Calculated properties

According to DFT (r2SCAN), Ga3Au4CaSr2 (space group P-4m2) has a spectral extent of optical hyperbolicity of 0.00 eV and an absorptive part ε_2 of the interband dielectric function averaged from 800 to 2500 nm of 40.
According to DFT (r2SCAN), CuNi3Ca2Ge4 (space group P-4m2) has a spectral extent of optical hyperbolicity of 0.00 eV and an absorptive part ε_2 of the interband dielectric function averaged from 800 to 2500 nm of 35.
According to DFT (r2SCAN), LaHfZn2 (space group P4/mmm) has a spectral extent of optical hyperbolicity of 0.00 eV and an absorptive part ε_2 of the interband dielectric function averaged from 800 to 2500 nm of 33.
At the r2SCAN+rVV10 level, La4Se3 (space group R-3m) shows a spectral extent of optical hyperbolicity of 0.00 eV and an absorptive part ε_2 of the interband dielectric function averaged from 800 to 2500 nm of 29.